First-principles data

Calculations on an O self-interstitial in TiSn9O20 (space group No. 12) (Δμ at the growth limit of lowest defect ΔH_f) with r²SCAN with HSE06 band edges yield a formation energy with Fermi level at valence band top (charge +2) of 2.37 eV, a formation energy with Fermi level at valence band top (charge +1) of 2.44 eV, a formation energy with Fermi level at valence band top (charge 0) of 3.32 eV, a formation energy with Fermi level at valence band top (charge -1) of 6.41 eV and a formation energy with Fermi level at valence band top (charge -2) of 9.62 eV. With r²SCAN with HSE06 band edges, we obtain for a B monovacancy in zinc-blende BAs (remark: further charges may be stable) a zero phonon line (electron capture at charge 0) of 1.06 eV, a relaxation energy (electron capture at charge 0) of 0.15 eV, a mean phonon energy (electron capture at charge 0) of 51 meV, a lower bound on the Huang Rhys factor (electron capture at charge 0) of 3.0, a classical barrier to nonradiative capture (electron capture at charge 0) of 1.36 eV and an emission peak if radiative (electron capture at charge 0) of 0.91 eV. With r²SCAN with HSE06 band edges, we obtain for a H interstitial in hexagonal GeO2 (Δμ at the growth limit of lowest defect ΔH_f) a formation energy with Fermi level at valence band top (charge +1) of -2.58 eV and a formation energy with Fermi level at valence band top (charge -1) of 7.14 eV. Calculations on a N-on-O substitution in Ag2SiO3 (space group No. 19) (Wyckoff position 4a (0.2, 0.65, 0.71)) with r²SCAN with HSE06 band edges yield a unpaired electrons (charge +1) of 2, a unpaired electrons (charge 0) of 1 and a unpaired electrons (charge -1) of 0.00. Calculations on the SnWO4 (0 1 0) surface (space group No. 52) (a half-occupied layer of Sn termination above O) with r²SCAN yield a tensile surface stress averaged over directions of 0.0 N/m. Calculations on Co hopping between interstitial positions in MgO (rock-salt, q = 0, unpaired electrons: 1) with RPA+ on r²SCAN's orbitals (remark: this method missed its lab check) yield a migration barrier (in all three dimensions) of 0.11 eV. Calculations on the (101) surface of AgZn2GaO4 (space group I-42m) (ending in half a plane of Ag over O) with r²SCAN yield a tensile surface stress averaged over directions of 0.5 N/m. With r²SCAN+rVV10, we obtain for the (010) surface of Cd3TeSe2 (space group Fdd2) (ending in Se over Cd2Te) an outer atoms move out from slab middle (Se) of 0.14 Å.